When a Zn atom (bonded to 3 O; to 4 O without the defect; 3.50 Å from the defect) at an O vacancy with one H 2.1 Å away (charge -1; as H on metal; the missing O was bonded to 2 In and 1 Ga; the metals nearest to the vacant site are Ga at 1.5 Å, In at 1.7 Å, In at 2.3 Å, Ga at 3.8 Å and In at 3.9 Å) in amorphous In-Ga-Zn oxide (In:Ga:Zn = 2:1:1) is calculated with LAK on r2SCAN geometries (remark: such values missed their lab check; a learned potential made the glass; metals trap two of the electrons, and in HSE06 such forms are almost never as stable as charge +1), the ⁶⁷Zn C_Q is 49.1 MHz. When a Zn atom (bonded to 4 O; 3.94 Å from the defect) at an O vacancy holding one H (charge +1; as H on metal; the missing O was bonded to 3 In and 1 Ga; nearest metals In at 2.3 Å, In at 2.4 Å, Ga at 2.4 Å, In at 2.5 Å and Ga at 2.8 Å) in amorphous oxide with a metal composition of In:Ga:Zn = 2:3:1 is calculated with r²SCAN (remark: such values missed their lab check; a learned potential made the glass), the ⁶⁷Zn C_Q is 22.0 MHz and the quadrupole asymmetry parameter η is 0.50. When a Zn atom (neighbours O at 1.95, 1.96 and 2.03 Å; H at 1.60 Å; nearest metal Zn at 2.69 Å; 1.6 Å from the defect) at interstitial H (charge -1; as H on metal; nearest metals Zn at 1.6 Å, In at 1.8 Å, Zn at 2.4 Å, Zn at 2.9 Å and Zn at 3.1 Å) in amorphous InZnO_x (In/Zn = 1/2) is calculated with LAK on r2SCAN geometries (remark: such values missed their lab check; a learned potential made the glass; usually not the lowest form at this charge), the ⁶⁷Zn C_Q is -14.7 MHz and the quadrupole asymmetry parameter η is 0.46. When a Zn atom (bonded to 5 O at 1.95 to 2.32 Å) in amorphous In-Ga-Zn oxide (In:Ga:Zn = 1:3:2) (defect-free, quenched sample 6) is calculated with r2SCAN with semicore states (remark: such values missed their lab check; a learned potential made the glass), the ⁶⁷Zn C_Q is -23.3 MHz. We ran r²SCAN on a Zn atom (bonded to 4 O; 3.92 Å from the defect) at an O vacancy holding two H (charge +2; as one H on metal and a hydroxyl; the missing O was bonded to 2 Ga and 1 Zn; nearest metals Ga at 1.8 Å, Ga at 1.9 Å, Zn at 2.6 Å, Zn at 3.2 Å and Ga at 3.4 Å) in amorphous oxide with a metal composition of In:Ga:Zn = 1:3:6 (remark: such values missed their lab check; a learned potential made the glass; the sign means little, as η is near 1) and found that its ⁶⁷Zn C_Q is 11.8 MHz and its quadrupole asymmetry parameter η is 0.93. When a Zn atom (bonded to 4 O; to 6 O without the defect; 2.60 Å from the defect) at an O vacancy (charge 0; the missing O was bonded to 3 Ga and 1 Zn; nearest metals Ga at 1.4 Å, Ga at 1.8 Å, Zn at 2.6 Å, Ga at 2.8 Å and Ga at 3.5 Å) in amorphous GaZnO_x (Ga/Zn = 5/1) is calculated with r²SCAN (remark: such values missed their lab check; a learned potential made the glass; includes a lasting rearrangement of the glass), the ⁶⁷Zn C_Q is 13.8 MHz and the quadrupole asymmetry parameter η is 0.25. When a Zn atom (bonded to 5 O; 3.90 Å from the defect) at an O vacancy (charge 0; the missing O was bonded to 2 In and 2 Zn; nearest metals In at 1.6 Å, In at 1.9 Å, Zn at 2.3 Å, Zn at 2.7 Å and Zn at 2.9 Å) in amorphous oxide with a metal composition of In:Ga:Zn = 5:1:6 is calculated with LAK on r2SCAN geometries (remark: such values missed their lab check; a learned potential made the glass; the sign means little, as η is near 1), the ⁶⁷Zn C_Q is -14.1 MHz. When a Zn atom (bonded to 4 O; 2.37 Å from the defect) at interstitial H (charge -1; as a hydroxyl; nearest metals Zn at 2.4 Å, Zn at 2.5 Å, In at 2.7 Å, In at 2.8 Å and In at 3.0 Å) in amorphous InZnO_x (In/Zn = 2/1) is calculated with HSE06 on r2SCAN geometries (remark: such values missed their lab check; a learned potential made the glass; metals trap two of the electrons, and in HSE06 such forms are almost never as stable as charge +1; includes a lasting rearrangement of the glass), the ⁶⁷Zn C_Q is 21.2 MHz. When a Zn atom (bonded to 4 O; 3.90 Å from the defect) at an O vacancy holding one H (charge +1; as H on metal; the missing O was bonded to 4 In; nearest metals In at 2.0 Å, In at 2.0 Å, In at 2.3 Å, In at 3.6 Å and In at 3.6 Å) in amorphous oxide with a metal composition of In:Ga:Zn = 5:1:3 is calculated with LAK on r2SCAN geometries (remark: such values missed their lab check; a learned potential made the glass), the ⁶⁷Zn C_Q is 14.5 MHz. When a Zn atom (bonded to 4 O at 1.85 to 2.14 Å) in a-InGaZnO$_{4}$ (cooling rate 3 K/ps) (defect-free, quenched sample 6) is calculated with LAK on r2SCAN geometries (remark: such values missed their lab check; a learned potential made the glass), the ⁶⁷Zn C_Q is 34.2 MHz. We ran LAK on r2SCAN geometries on a Zn atom (bonded to 4 O; 3.37 Å from the defect) at an O vacancy with one H 2.1 Å away (charge -1; as H on metal; the missing O was bonded to 1 Ga and 2 Zn; the metals nearest to the vacant site are Ga at 1.5 Å, Zn at 1.6 Å, Zn at 1.9 Å, Ga at 3.3 Å and Zn at 3.4 Å) in amorphous oxide with a metal composition of In:Ga:Zn = 1:1:4 (remark: such values missed their lab check; a learned potential made the glass; it may ionize in a larger cell; metals trap two of the electrons, and in HSE06 such forms are almost never as stable as charge +1) and found that its ⁶⁷Zn C_Q is 25.9 MHz. When a Zn atom (bonded to 4 O; 2.92 Å from the defect) at an O vacancy with one H 2.1 Å away (charge -1; as H on metal; the missing O was bonded to 2 In and 2 Zn; the metals nearest to the vacant site are Zn at 1.7 Å, In at 2.0 Å, Zn at 2.3 Å, In at 2.6 Å and Zn at 2.6 Å) in amorphous InZnO_x (In/Zn = 1/3) is calculated with LAK on r2SCAN geometries (remark: such values missed their lab check; a learned potential made the glass; it may ionize in a larger cell; metals trap two of the electrons, and in HSE06 such forms are almost never as stable as charge +1), the ⁶⁷Zn C_Q is -14.5 MHz. When a Zn atom (with a share of the trapped electrons; neighbours O at 2.05, 2.08, 2.18 and 2.42 Å; nearest metal Zn at 2.65 Å; 1.62 Å from the defect) at an O vacancy with one H 2.4 Å away (charge -1; as H on metal; the missing O was bonded to 4 Zn; the metals nearest to the vacant site are Zn at 1.6 Å, Zn at 1.6 Å, Zn at 1.8 Å, Zn at 2.3 Å and Zn at 3.2 Å) in amorphous Ga-Zn oxide (Ga:Zn = 1:5) is calculated with LAK on r2SCAN geometries (remark: such values missed their lab check; a learned potential made the glass; the structure isn't a minimum in HSE06; it may ionize in a larger cell; metals trap two of the electrons, and in HSE06 such forms are almost never as stable as charge +1), the ⁶⁷Zn C_Q is 20.0 MHz and the quadrupole asymmetry parameter η is 0.07. We ran r²SCAN on a Zn atom (with a share of the trapped electrons; neighbours O at 1.90, 1.97 and 2.03 Å; nearest metal Ga at 2.46 Å; 1.51 Å from the defect) at an O vacancy (charge 0; the missing O was bonded to 2 Ga and 1 Zn; nearest metals Zn at 1.5 Å, Ga at 1.6 Å, Ga at 1.8 Å, Ga at 3.1 Å and Ga at 3.3 Å) in amorphous GaZnO_x (Ga/Zn = 2/1) (remark: such values missed their lab check; a learned potential made the glass; the sign means little, as η is near 1) and found that its ⁶⁷Zn C_Q is 15.4 MHz and its quadrupole asymmetry parameter η is 0.93. We ran LAK on r2SCAN geometries on a Zn atom (bonded to 4 O; 2.49 Å from the defect) at interstitial H (charge -1; as a hydroxyl; nearest metals Zn at 2.5 Å, Zn at 2.6 Å, Zn at 2.6 Å, Ga at 2.7 Å and In at 2.7 Å) in amorphous oxide with a metal composition of In:Ga:Zn = 2:1:3 (remark: such values missed their lab check; a learned potential made the glass; it may ionize in a larger cell; metals trap two of the electrons, and in HSE06 such forms are almost never as stable as charge +1; the sign means little, as η is near 1) and found that its ⁶⁷Zn C_Q is 16.2 MHz. We ran r²SCAN on a Zn atom (bonded to 4 O; 3.71 Å from the defect) at an O vacancy with one H 4.0 Å away (charge -1; as H on metal; the missing O was bonded to 2 In and 2 Zn; the metals nearest to the vacant site are In at 1.3 Å, In at 1.7 Å, In at 2.8 Å, Zn at 3.8 Å and Ga at 3.8 Å) in amorphous oxide with a metal composition of In:Ga:Zn = 3:1:2 (remark: such values missed their lab check; a learned potential made the glass; metals trap two of the electrons, and in HSE06 such forms are almost never as stable as charge +1) and found that its ⁶⁷Zn C_Q is -29.4 MHz and its quadrupole asymmetry parameter η is 0.79.